First-principles data

compound & space group & case & method & remark & result \\
\hline
Ti2Cd & I4/mmm & r2SCAN structure & r2SCAN + Boltzmann transport with a constant mean free path & this method missed its lab check; a component's sign depends on the scattering that is assumed & ordinary weak-field Hall coefficient at 295 K (negative if electron-like) (field along a) 8.01 ×10⁻¹⁰ m³/C; ordinary weak-field Hall coefficient at 295 K (negative if electron-like) (field along c) -6.84 ×10⁻¹⁰ m³/C; ordinary weak-field Hall coefficient at 295 K (negative if electron-like) (averaged over directions) 3.06 ×10⁻¹⁰ m³/C \\
low quartz (O2Si) & - & P–O complex (P_{Si}–O_{i}), charge 0, spin 1/2, about C2 symmetry, nucleus: O with 1 Si at 1.61 Å and 1 P at 1.65 Å, 2.14 Å from the atom with the most spin, mean of 2 alike & r2SCAN on HSE06 geometries & in a test radical the isotropic part was over 25% off the all-electron value & isotropic ¹⁷O hyperfine coupling a -24.0 MHz; axial ¹⁷O hyperfine coupling b (A∥ = a + 2b) -24.2 MHz \\
HCOOH(ads) → HCO(ads) + OH(ads) on Cl-covered Mo(110), initial Cl coverage 8.9 atoms nm⁻² & - & slab cell with a surface area of 1.12 nm² & optB88-vdW//rev-vdW-DF2 & the same calculation in rev-vdW-DF2 missed its lab check on clean surfaces' barriers; the layer rearranges into a higher form than its reference, and a lower one may exist & activation barrier from the adsorbed reactant 1.02 eV; reverse activation barrier from the separately adsorbed products 1.60 eV; energy of the transition state relative to the gas-phase reactant 0.71 eV \\
the aqueous cleavage of the Si-Si bond of SiF3-Si(SiH3)3 (a cluster model of silicon) by OH⁻ & - & 3 further explicit waters, etchant at 1 mol/L, associative path & ωB97M-V/SMD//B3LYP-D4 & this method missed its lab check & Gibbs energy of the product complex relative to the separated reactants (25 °C) -169.5 kJ/mol \\
Ti5Si3 & P63/mcm & (10-11) surface, outer planes as cut: Si/Ti/TiSi/Ti at depths of 0.0/0.1/0.4/0.8 Å & rev-vdW-DF2 & not checked against measurements & surface energy (at mid-range chemical potentials) 2.5 J/m2; surface energy (Si-poor limit) 2.6 J/m2; surface energy (Si-rich limit) 2.4 J/m2 \\
GaInO4Zn & No. 160 & Ti-on-In substitution (Ti_{In}) & HSE06 + a hydrogenic model with r2SCAN's band mass & less sure for a partly filled d or f shell; the host's gap may be too narrow; this method missed its lab check & transition level above valence band (+1/0) 3.01 eV; transition level below conduction band (+1/0) 0.03 eV \\
amorphous Ga-Zn oxide (Ga:Zn = 2:1) & - & Ga atom (bonded to 4 O at 1.80 to 1.87 Å) (the lower in coupling of 2 such), defect-free, quenched sample 1 & r2SCAN with semicore states & such values missed their lab check; a learned potential made the glass & quadrupole coupling C_Q of ⁷¹Ga -14.8 MHz \\
gas-phase silylation Ru(Me-amd)2(CO)2 + SiH4 → Ru(Me-amd)(SiH3)(CO)2 + HMe-amd & - & HMe-amd: N,N'-dimethylacetamidine, Me-amd: N,N'-dimethylacetamidinate & transition-state theory with Eckart tunneling on PW6B95-D3(BJ)//ωB97X-D3(BJ) & not checked against measurements & log10 of the rate constant in cm³ molecule⁻¹ s⁻¹ (100 °C, high-pressure limit) -23.4; log10 of the rate constant in cm³ molecule⁻¹ s⁻¹ (200 °C, high-pressure limit) -21.5; log10 of the rate constant in cm³ molecule⁻¹ s⁻¹ (300 °C, high-pressure limit) -20.2; log10 of the rate constant in cm³ molecule⁻¹ s⁻¹ (400 °C, high-pressure limit) -19.2 \\
SiCl3F* dissociation to SiCl3* + F* on the NiSi(111) surface exposing both Ni and Si & - & - & rev-vdW-DF2 & this method missed its lab check; the path may rise further; only an estimate, as no saddle converged & activation barrier from the adsorbed reactant 1.02 eV; energy of the transition state relative to the gas-phase reactant 0.63 eV \\
gas-phase ion-pair formation e⁻ + SiMe2(NEt2) → SiMe(NEt2)⁺ + CH3⁻ + e⁻ & - & - & PBE0-D3(BJ)//ωB97X-D3(BJ) & not checked against measurements & thermochemical threshold energy at 0 K 9.44 eV \\
glassy AlOF & - & reaction Al* + 3 F* + 3 SiBr4(g) → Al vacancy + AlBr3(g) + 3 SiFBr3(g) at a top Al atom (originally bonded to 4 F and 2 O), 1.39 nm² cell of a rebuilt version of the surface & r2SCAN+rVV10 & this method missed its lab check on which materials etch; one site of one small amorphous model & overall reaction energy per atom removed 4.61 eV \\
gas-phase dissociative ionization e⁻ + TaMeCl4 → TaCl4 + CH3⁺ + 2 e⁻ & - & - & PBE0-D3(BJ)//ωB97X-D3(BJ) & not checked against measurements & thermochemical threshold energy at 0 K 12.31 eV \\
aluminum at the Σ7 (21-30)[0001] symmetric tilt grain boundary in hcp ruthenium & - & preferred segregation site, areal solute density 1/0.61 nm⁻² & r²SCAN & - & shortest Al-Ru distance from the solute 2.66 Å; Bader charge of the Al solute 1.72 e; Voronoi volume of the Al solute 16.8 Å³ \\
reaction Mo(N(CH3)2)4(g) + Si2H6(g) → MoSi2(s) + 4 CH3NCH2(g) + 5 H2(g) & - & - & r2SCAN+rVV10//rev-vdW-DF2 & this method missed its lab check, putting depositions too far uphill & electronic reaction energy 1.76 eV; reaction free energy with each gas at 1 bar (200 °C) -3.37 eV; reaction free energy with each gas at 1 bar (300 °C) -4.27 eV; reaction free energy with each gas at 1 bar (400 °C) -5.19 eV \\
bare RuAl(110) following sulfur adsorption, 16.0 × 10¹⁴ cm⁻² S added & - & 1.00 nm² slab cell & r2SCAN+rVV10 & a rebuilt layer, which a real surface needn't reach; r2SCAN+rVV10's magnetism here may be an artefact & mean Bader charge (added S bonded to 5 Ru) -0.63 e; mean S-Ru bond length (added S bonded to 5 Ru) 2.367 Å \\
adlayer of iPr-dad on Ni(111) & - & 1.32 nm² cell, iPr-dad: 1,4-diisopropyl-1,4-diazabutadiene & r2SCAN+rVV10//rev-vdW-DF2 & not checked against measurements; its magnetic state may differ from rev-vdW-DF2's & mean adsorption energy per adsorbate (negative if bound) (1.5 per nm²) -2.97 eV; mean adsorption energy per adsorbate (negative if bound) (2.3 per nm²) -2.37 eV \\
β-Si3N4(0001) terminated with 6.0 NH2/nm² and 6.0 NH/nm² & - & etch step (*N)2(*NH)SiF + HF(g) → (*N)(*NH)SiF2 + *NH (HF breaking the Si-N back bond (to *N), with a neighbouring group of the surface as the proton's relay), 1.50 nm² slab cell & transition-state theory on RPBE//r2SCAN+rVV10 & r2SCAN+rVV10 missed its lab check on barriers & log10 of the rate of crossing the barrier in s⁻¹ (from the gas at 1 Torr, per free site, 250 °C) -15.4; log10 of the rate of crossing the barrier in s⁻¹ (from the gas at 1 Torr, per free site, 600 °C) -8.3; log10 of the rate constant of crossing the barrier in s⁻¹ (from the adsorbed state, 25 °C) -25.0; log10 of the rate constant of crossing the barrier in s⁻¹ (from the adsorbed state, 250 °C) -8.9; log10 of the rate constant of crossing the barrier in s⁻¹ (from the adsorbed state, 600 °C) -0.3 \\
Cu in place of one Co atom 3.0 Å below the Co/Si-terminated CoSi(100) surface & - & - & rev-vdW-DF2 & this method missed its lab check on pure metals; the clean slab may be magnetic & substitution energy (Cu taken from solid Cu, Co returned to ferromagnetic solid Co) 1.10 eV \\
short-circuited Mo(110)/Hf0.5Zr0.5O2(001)/Mo(110) capacitor with a polar Pca2_1 film & - & film: ordered alloy of 8 cation planes, biaxial strain: -1%, electrodes: bcc Mo strained to the film, interfaces: abrupt, single domain, P reference: cubic fluorite & LDA on r2SCAN+rVV10 geometries & the same calculation in r2SCAN+rVV10 missed its lab check; includes any change in the interface's bonding & change in the electron barrier on polarization switching (pointing away from the electrode minus toward it) 0.00 eV \\
a-In–Ga–Zn–O with cation ratio In:Ga:Zn = 1:3:2 & - & In atom (bonded to 5 O; 3.02 Å from the defect) at an O vacancy holding one H (charge -1; as H on metal; the missing O was bonded to 2 In, 1 Ga and 1 Zn; nearest metals Ga at 1.8 Å, In at 1.9 Å, Zn at 2.6 Å, In at 3.0 Å and Ga at 3.6 Å) & r²SCAN & not checked against measurements; a learned potential made the glass; it may ionize in a larger cell; metals trap two of the electrons, and in HSE06 such forms are almost never as stable as charge +1; without the cell's charged background, about 0.2 eV higher per unit of positive charge; with the core hole its sign may differ & initial-state In 1s binding-energy shift (relative to its element's mean in the defect-free film) 0.00 eV; initial-state In 1s binding-energy shift (relative to the same atom without the defect) -0.19 eV \\
initially unpassivated copper (110) surface with fluorine adsorbed to an areal density of 8.4 atoms/nm² & - & removal of one surface atom as CuF2(g), 0.72 nm² slab cell & RPBE//r2SCAN+rVV10 & not checked against measurements; an upper bound & removal energy (at the easiest site found, with any ligands taken from the surface) 2.03 eV \\
gaseous GeMe3(OH) & - & - & PBE0-D3(BJ) & - & dipole moment 1.80 D; HOMO energy -7.71 eV; calculated HOMO-LUMO gap 7.34 eV; zero-point energy 323.6 kJ/mol; standard entropy at 298 K 391 J/(mol K); harmonic wavenumber of the strongest infrared band 840 cm-1 \\
hexagonal GaN & - & As-on-N substitution (As_{N}), charge 0, atom: Ga with 3 N at 1.94 Å and 1 As at 2.25 Å, 2.3 Å from the defect & r2SCAN ΔSCF & such values missed their lab check, which had only other elements & core-level Ga 2p binding-energy shift (relative to the perfect crystal) -0.14 eV; initial-state part of the Ga 2p shift (relative to the perfect crystal) 0.11 eV; final-state (screening) part of the Ga 2p shift (relative to the perfect crystal) -0.25 eV \\
SiBr2 adsorbate on the Si termination of TiSi(210) (axis convention b < c < a) & - & - & r2SCAN+rVV10//rev-vdW-DF2 & the same calculation in rev-vdW-DF2 missed its lab check on binding energies & harmonic free energy of adsorption at 10 Pa (200 °C) -1.51 eV; harmonic free energy of adsorption at 10 Pa (300 °C) -1.25 eV; harmonic free energy of adsorption at 10 Pa (400 °C) -0.99 eV \\
rutile TiO2 with 1 Al_Ti and 1 H_i per 8-f.u. cell & - & (110) film, 0% biaxial misfit strain, most stable of the configurations tested, P1 phase, ideal rutile frame with a ≤ b & PBEsol on r2SCAN+rVV10 geometries & not checked against measurements & mean Born effective charge of Al along a 3.59 e; mean Born effective charge of Al along b 3.53 e; mean Born effective charge of Al along c 3.88 e; mean Born effective charge of Ti along a 5.72 e; mean Born effective charge of Ti along b 5.89 e; mean Born effective charge of Ti along c 6.93 e \\
SiHBr(a) → SiH(a) + Br(a) on the W(110) facet & - & - & rev-vdW-DF2 & - & Si-Br distance in the transition state (breaking bond) 2.70 Å; magnitude of the transition state's imaginary frequency (rigid slab) 70 cm-1; net Bader charge on the adsorbate in the transition state -0.61 e; zero-point correction to the forward barrier -0.02 eV \\
gaseous SeCl & - & name: selenium monochloride & PBE0-D3(BJ)//ωB97X-D3(BJ) & this method's mean absolute error is over its lab check's limit & adiabatic electron affinity 2.34 eV \\
Si-I & - & C–vacancy complex (C_{Si}–V_{Si}), ground-state structure at each charge state q & r²SCAN & the spin is unsure & transition level above valence band (0/-1) 0.42 eV; pressure coefficient of the transition level's height above the valence band (0/-1) -17 meV/GPa; pressure coefficient of the transition level's depth below the conduction band (0/-1) -1 meV/GPa \\
dissociation of adsorbed SiFI2 into SiFI* and I* on Si-terminated NiSi2(111) & - & - & rev-vdW-DF2 & not checked against measurements & reaction energy (each species adsorbed separately) -0.07 eV \\
a-In–Ga–Zn–O with cation ratio In:Ga:Zn = 3:1:2 & - & Ga atom (bonded to 4 O; 3.64 Å from the defect) at an O vacancy (charge +2; the missing O was bonded to 2 In and 1 Zn; nearest metals Zn at 2.0 Å, In at 2.3 Å, In at 2.6 Å, Ga at 3.2 Å and Zn at 3.3 Å) & r²SCAN & not checked against measurements; a learned potential made the glass; without the cell's charged background, about 0.2 eV higher per unit of positive charge; with the core hole its sign may differ & initial-state Ga 1s binding-energy shift (relative to its element's mean in the defect-free film) 0.26 eV; initial-state Ga 1s binding-energy shift (relative to the same atom without the defect) 0.23 eV \\
amorphous HfO2 with 6.7 OH per nm² & - & HfI4 adsorbed on a full inhibitor layer of ethanol (bound by EtOH + OH* → C2H5O* + H2O; 5.9 per nm²), less one molecule per cell,, 1.19 nm² cell, gas at 10 Pa & transition-state theory on HSE06-D3(BJ)//r2SCAN+rVV10 & not checked against measurements; one patch of a glass that a learned potential made; with estimated vibrations & log10 of the equilibrium fractional coverage by the intact molecule, ignoring reactions (250 °C) -3.6 \\
p(2×2)-O/Ir(111) (0.25 ML, fcc hollow) & - & Zr atom (bonded to 4 Cl, and to O and Ir of the surface) of intact adsorbed ZrCl4, adsorbed at an areal density of 0.98/nm² & RPBE ΔSCF on r2SCAN+rVV10 geometries & not checked against measurements; less sure for a transition metal in a compound & core-level Zr 3d5/2 binding-energy shift (relative to Zr bonded to 4 Cl in gaseous ZrCl4, after adding the adsorbate-free surface's work function) -2.68 eV \\